First-principles data

RPBE//rev-vdW-DF2 gives the reaction Rh(EtCp)(CO)2* → Rh(cyclo[C(CHCH3)CHCHCHCH])(CO)2* + H* on Rh(111) (remark: it probably has a faster way to split) an energy barrier for the surface reaction from the adsorbed initial state of 0.83 eV and an Ea,app (from the gas-phase reactant) of -0.52 eV. optB88-vdW//rev-vdW-DF2 gives the reaction EtCpH* → (EtCp)* + H* on Co/Si-terminated CoSi2(110) (EtCpH: 1-ethylcyclopentadiene) (remark: the same calculation in rev-vdW-DF2 missed its lab check) an energy barrier for the surface reaction from the adsorbed initial state of 0.88 eV and an Ea,app (from the gas-phase reactant) of -0.73 eV. r2SCAN+rVV10//rev-vdW-DF2 predicts that CCHCHC(ads) → CHCHC(ads) + C(ads) on Ru(10-11) (remark: the same calculation in rev-vdW-DF2 missed its lab check) has an energy barrier for the surface reaction from the adsorbed initial state of 1.45 eV. r2SCAN+rVV10//rev-vdW-DF2 predicts that loss of a C atom from CNH2* to the Si-terminated NiSi2(111) surface, leaving NH2* + C* (remark: the same calculation in rev-vdW-DF2 missed its lab check) has an energy barrier for the surface reaction from the adsorbed initial state of 0.95 eV. RPBE//rev-vdW-DF2 gives the dissociation of adsorbed CH2CHCC into adsorbed CHCHCC and H on Mo(110) an energy barrier for the surface reaction from the adsorbed initial state of 0.57 eV. optB88-vdW//rev-vdW-DF2 predicts that the reaction AlHCl2* → AlCl2* + H* on Ir(111) (remark: the same calculation in rev-vdW-DF2 missed its lab check; a bond is so stretched that an adsorbate may be little more than its pieces) has an energy barrier for the surface reaction from the adsorbed initial state of 0.20 eV. RPBE//rev-vdW-DF2 predicts that scission of CH3CH2CHCH* into CH3CHCHCH* and H* on the (011) face of PtSi terminated by Si (axes b < a < c) has an energy barrier for the surface reaction from the adsorbed initial state of 0.89 eV. rev-vdW-DF2 predicts that the reaction C2H5* → CH3CH* + H* on Al/Co-terminated CoAl(110) (remark: this method missed its lab check) has an energy barrier for the surface reaction from the adsorbed initial state of 0.26 eV. rev-vdW-DF2 gives the reaction C2H4* → 2 CH2* on Sc/Si-terminated ScSi(010) (axes c < a < b) (remark: this method missed its lab check; the program warned about an electronic state) an energy barrier for the surface reaction from the adsorbed initial state of 1.90 eV and an Ea,app (from the gas-phase reactant) of 0.99 eV. r2SCAN+rVV10//rev-vdW-DF2 predicts that the elementary step Mo(NH2)(CO)2* → Mo(NH2)(CO)* + CO* on the Mo/N termination of β-Mo2N(001) (remark: the same calculation in rev-vdW-DF2 missed its lab check; the surface itself rearranges) has an energy barrier for the surface reaction from the adsorbed initial state of 0.99 eV. optB88-vdW//rev-vdW-DF2 gives SiHBr3(ads) → SiBr3(ads) + H(ads) on hexagonal MoSi2(10-11) (Si termination) (remark: the same calculation in rev-vdW-DF2 missed its lab check; DFT didn't follow the whole path) an energy barrier for the surface reaction from the adsorbed initial state of 0.33 eV and an Ea,app (from the gas-phase reactant) of -0.30 eV. optB88-vdW//rev-vdW-DF2 gives the reaction CHCHC(CHC)CHC* → CCHCCHC* + C2H2* on Ni(111) (remark: the same calculation in rev-vdW-DF2 missed its lab check) an energy barrier for the surface reaction from the adsorbed initial state of 0.92 eV.